Calculated properties

SiHCl3 adsorbed on α-cristobalite SiO2(101) with 4.9 Si-CH3 per nm², coverage 0.61 per nm², intact by rev-vdW-DF2//r²SCAN+rVV10 (remark: not checked against measurements) => E_ads (negative for stable adsorption) -0.30 eV
pyridine adsorbed on Ge(100)-(2×1), with one H on each dimer atom, coverage 0.78 per nm², intact by r²SCAN+rVV10 (remark: not checked against measurements) => E_ads (negative for stable adsorption) -0.30 eV